DFT results

Bi₂Te₃, two-dimensional (2D) nanosheet; r2SCAN; EA: 4.4 eV
MnBi₂Te₄, two-dimensional (2D) nanosheet; vdW-DF2; EA: 4.5 eV
SnBiSbTe₄, two-dimensional (2D) nanosheet, both in-plane lattice constants changed by +1%; HSE06@PBE; EA: 4.2 eV
BiSbSTe₂, two-dimensional (2D) nanosheet, both in-plane lattice constants changed by -1%; TPSS; EA: 4.3 eV